Computed values

At the HISS + transition-state theory with a kT/h prefactor level, a regular O atom near the interface of amorphous HfO2 on amorphous In3GaZn2O8 (0.5 Å into the amorphous In3GaZn2O8 from interface 1, total charge +1, reaction: O-H → H on another O, sought towards the channel's middle) (remark: one path at one site in one model; not checked against measurements) shows a log10 of the backward rate constant in s⁻¹, including ZPE correction, at 125 °C of 4.4 and a log10 of the backward rate constant in s⁻¹, including ZPE correction, at 400 °C of 8.1. According to HSE06 + transition-state theory with a kT/h prefactor, V_O defect in the interface region of a-HfO₂ on a-InGaZn₄O₇ (6.7 Å into the amorphous InGaZn4O7 from interface 1, total charge +2, reaction: H in the O vacancy + H on a nearby anion → the vacancy + H2) (remark: one path at one site in one model; not checked against measurements) has a log10 of the backward rate constant in s⁻¹, including ZPE correction, at 125 °C of 8.1 and a log10 of the backward rate constant in s⁻¹, including ZPE correction, at 400 °C of 10.3.